Calculated properties

Crystal  Symmetry  System  Theory  Calculated band gap [eV]
CoPtSe4  P2/m, no. 10  ultrathin sheet, 3-layer-thick film  r2SCAN meta-GGA  0.00
(100) K2CdSbH surface  P21/m, no. 11  14.1 Å slab  DFT (PBEsol)  0.81
CsRbSe  P4/nmm, no. 129  -  HSE06 hybrid DFT  2.66
ErTiGe  -  (001) slab, ~8 Å thick, outermost Er replaced by La  HISS  0.00
(001) lacunar spinel V4GeSe8 surface  -  10.0 Å slab  HISS  0.00
BaIrNiAs2  I-4m2  -  r2SCAN meta-GGA  0.00
BeHg4S5  I-4, no. 82  -  evGW0@r²SCAN  0.98
Ni2SnSb  -  (010) film, about 10 Å thick (on the ordered crystal's own axes)  DFT (PBEsol)  0.00
(100) PtPd3 surface  I4/mmm, no. 139  3.9 Å slab  HSE06 hybrid DFT  0.00
Ni4AgPdSn8  C2/m  -  SG4  0.00
Zr3O2  R-3c, no. 167  -  BLYP  0.00
(100) Pt2GeSn surface  Pmmn, no. 59  7.9 Å slab  HSE06 hybrid DFT  0.00
(11-20) CaAuAs surface  P63mc, no. 186  8.8 Å slab  HSE06 hybrid DFT  1.15
V2Ru  -  (0001) slab, around 13 Å thick, {111} surface in the parent cubic setting, substitutional Ta on the outermost V sites  HISS  0.00
SrPo  Fm-3m  (001) surface, 6.8 Å film  r2SCAN meta-GGA  2.40
(10-10) Hf6GaP2 surface  P-62m, no. 189  18.5 Å slab  HSE06 hybrid DFT  0.00
(100) In2GaAlTe4 surface  I-42m, no. 121  4.1 Å slab  HISS  1.11
(101) V8Cr surface  I4/mmm, no. 139  5.6 Å slab  r2SCAN meta-GGA  0.00
SrEuCa12  R-3  -  HSE06 hybrid DFT  0.00
Na4InBr5  -  (100) film, about 14 Å thick ({310} on the underlying cubic axes), with K for the outermost Na  HSE06 hybrid DFT  2.81
SrThBr6  Pmma, no. 51  -  HISS  4.29
ScPd2Cu  I4/mmm, no. 139  -  DFT-LDA  0.00
(010) Y3Au4Ga2 surface  C2/m, no. 12  6.8 Å slab  r2SCAN meta-GGA  0.00
MgIrZn  -  (110) slab, around 9 Å in thickness  HISS+SOC  0.00